DFT results

## α-cristobalite SiO$_{2}$(101) surface with 4.9 single silanol groups per nm², band of the bend of CH bonded to two C and Hf (the 5th highest in wavenumber of 5 such; 2 modes per cell) at the reacting site after the step O-H* + Hf(MeCp)2Me(OMe) → O-Hf(MeCp)2(OMe)* + CH4, slab model with a cell area of 1.6 nm²
DFT (PBEsol) results
remark: such values missed their lab check in r2SCAN+rVV10; the product may have lower forms
harmonic wavenumber (intensity-weighted mean): 781 cm-1

## clean Si(111)-2×2 with adatoms, band of the rock of SiH3 bonded to Si (4 modes per cell) at the reacting site after the step Si2H6(g) → SiH3* + SiH3* (at an adatom and the nearest rest atom (bare Si and bare Si)), 1.5 nm² cell
DFT (PBEsol) results
remark: the product may have lower forms
harmonic wavenumber (intensity-weighted mean): 467 cm-1